Calculated properties

Rb2InSnBr5 [Cmc21], 119Sn Mössbauer spectrum by r2SCAN+rVV10 → Sn IS vs. CaSnO3 or SnO2 4.21 mm/s, Sn quadrupole splitting 0.28 mm/s, electric field gradient V_zz at Sn -3.03 ×10²¹ V/m², EFG asymmetry parameter η at the Sn site 0.90
Au4MgSc2Y [R-3m] by r2SCAN meta-GGA → E_form -0.8 eV/atom